Q: What does HSE06 give for N_O near the interface of the SiO2-capped polar faces of GaN (GaN(000-1)/a-SiO2, N face, interface 2, 2.6 Å into a-SiO2, site coordinated by 2 Si) (remark: one site in one model; shallow levels aren't counted; includes a wider rearrangement of the stack; a more oxidized form may be more stable)?
A: The thermodynamically stable charge state for EF at the GaN valence band maximum is 3 e and the stable defect charge state at EF = EC of GaN is -1 e.

Q: What does TASK give for the nitrogen-vacancy–hydrogen complex near the interface of Si3N4-capped polar GaN (d = 1.4 Å into GaN, interface 1: Ga-polar GaN(0001)/Si3N4) (remark: one site in one model; shallow levels aren't counted; the passivant doesn't stay bonded at the defect; the defect moves or rebonds away from this site; a charge that is stable in HSE06 wasn't tried in r2SCAN; its depth differs with its charge)?
A: The thermodynamically stable charge state for EF at the GaN valence band maximum is 2 e and the stable defect charge state at EF = EC of GaN is -2 e.